Simulation summary

[HSE06] O vacancy close to the Si(001)/Si₄O₅N₂ interface, 0.8 Å into the amorphous Si4O5N2 from interface 1, total charge 0, reaction: among the atoms of Si-Si + HF, a step that breaks F-H and forms Si-F and Si-H (remark: one path at one site in one model; an end point may not be fully relaxed; may include a change elsewhere in the stack; not checked against measurements): initial-state energy relative to the isolated neutral site and gas-phase HF = 0.48 eV